According to PET-OMat-S+D3(BJ) (machine-learned potential), N (P63/mmc) (+2% biaxial strain in the (0001) plane, other dimensions held) has an E_strained − E_unstrained of 0.294 meV per atom and a direction-averaged in-plane stress σip (positive for tension) of 0.084 GPa.